When Mn2IrCo2PtAl2 (P-4m2) is calculated with SevenNet-0 (machine-learned potential), the arithmetic mean of the Voigt and Reuss shear moduli is 31.27 GPa, the Hill Young's modulus EH is 89.04 GPa, the elastic modulus C11 is 259.1 GPa, the elastic modulus C12 is 135.3 GPa, the elastic modulus C13 is 187.7 GPa and the elastic modulus C33 is 211.9 GPa.
We ran MACE-MPA-0 (machine-learned potential) on ZrCr2SiC4 (P3m1) and found that its arithmetic mean of the Voigt and Reuss shear moduli is 49.30 GPa, its Hill Young's modulus EH is 133.1 GPa, its elastic modulus C11 is 213.9 GPa, its elastic modulus C12 is 129.6 GPa, its elastic modulus C13 is 90.12 GPa and its elastic modulus C33 is 287.9 GPa.
When Bi₂GaIn₂P (I4̄m2, tetragonal) (at the lattice parameters of In₂GaPSb₂) is calculated with DFT (LDA), the arithmetic mean of the Voigt and Reuss shear moduli is 22.82 GPa, the Hill Young's modulus EH is 61.26 GPa, the elastic modulus C11 is 98.42 GPa, the elastic modulus C12 is 42.58 GPa, the elastic modulus C13 is 54.03 GPa and the elastic modulus C33 is 85.34 GPa.
We ran PET-MAD-S 1.6 (machine-learned potential) on LaRhSi₂Tl₄ (P4/mmm, tetragonal) (remark: doubtful: it relaxed to a cell whose proportions differ from the given one's by over 8%) and found that its arithmetic mean of the Voigt and Reuss shear moduli is 19.21 GPa, its Hill Young's modulus EH is 52.31 GPa, its elastic modulus C11 is 94.33 GPa, its elastic modulus C12 is 62.57 GPa, its elastic modulus C13 is 46.69 GPa and its elastic modulus C33 is 76.15 GPa.
We ran MACE-MPA-0 (machine-learned potential) on ordered Hf₀.₅Ti₀.₅CoGe₂ (P4mm, tetragonal) and found that its arithmetic mean of the Voigt and Reuss shear moduli is 67.06 GPa, its Hill Young's modulus EH is 171.5 GPa, its elastic modulus C11 is 214.3 GPa, its elastic modulus C12 is 95.49 GPa, its elastic modulus C13 is 92.70 GPa and its elastic modulus C33 is 176.9 GPa.
When Mn2Ni2Al7 (C2/m) is calculated with PET-OMat-S (machine-learned potential), the arithmetic mean of the Voigt and Reuss shear moduli is 71.58 GPa, the Hill Young's modulus EH is 181.8 GPa, the Poisson's ratio (Hill) is 0.270, the polycrystalline longitudinal sound velocity is 7.023 km/s, the aggregate shear-wave velocity VS is 3.944 km/s and the Debye temperature (elastic) is 546.7 K.
When Rh₃Ru₄ (I4/mmm, tetragonal) is calculated with PET-OMat-S (machine-learned potential), the arithmetic mean of the Voigt and Reuss shear moduli is 166.9 GPa, the Hill Young's modulus EH is 415.8 GPa, the elastic modulus C11 is 535.7 GPa, the elastic modulus C12 is 82.43 GPa, the elastic modulus C13 is 197.0 GPa and the elastic modulus C33 is 428.8 GPa.
When Nb₂TaTiW₄ (C2/m, monoclinic) is calculated with PET-OMat-S (machine-learned potential), the arithmetic mean of the Voigt and Reuss shear moduli is 53.52 GPa, the Hill Young's modulus EH is 148.5 GPa, the Poisson's ratio (Hill) is 0.387, the polycrystalline longitudinal sound velocity is 4.530 km/s, the aggregate shear-wave velocity VS is 1.944 km/s and the Debye temperature (elastic) is 255.1 K.
We ran PET-OMat-S (machine-learned potential) on CaTi2In4 (I4/mmm) and found that its arithmetic mean of the Voigt and Reuss shear moduli is 30.82 GPa, its Hill Young's modulus EH is 79.04 GPa, its elastic modulus C11 is 90.39 GPa, its elastic modulus C12 is 45.75 GPa, its elastic modulus C13 is 46.35 GPa and its elastic modulus C33 is 87.51 GPa.
When BiFO (R3̄m, rhombohedral) is calculated with MACE-MPA-0 (machine-learned potential), the arithmetic mean of the Voigt and Reuss shear moduli is 28.34 GPa, the Hill Young's modulus EH is 71.99 GPa, the elastic modulus C11 is 122.1 GPa, the elastic modulus C12 is 49.78 GPa, the elastic modulus C13 is 32.19 GPa and the elastic modulus C33 is 51.04 GPa.
We ran MACE-MPA-0 (machine-learned potential) on Rb2NbBr6 (C2/m) and found that its arithmetic mean of the Voigt and Reuss shear moduli is 3.01 GPa, its Hill Young's modulus EH is 7.97 GPa, its Poisson's ratio (Hill) is 0.325, its polycrystalline longitudinal sound velocity is 1.733 km/s, its aggregate shear-wave velocity VS is 0.882 km/s and its Debye temperature (elastic) is 89.56 K.
When ordered GaTe₀.₂₅Se₀.₇₅ (Cm, monoclinic) is calculated with SevenNet-0+D3(BJ) (machine-learned potential), the arithmetic mean of the Voigt and Reuss shear moduli is 14.93 GPa, the Hill Young's modulus EH is 38.49 GPa, the maximum phonon frequency at Γ (simulation cell) is 279.1 cm-1, the total-energy difference E − E(ordered Pm) is -6.073 meV per atom and the Poisson's ratio (Hill) is 0.289.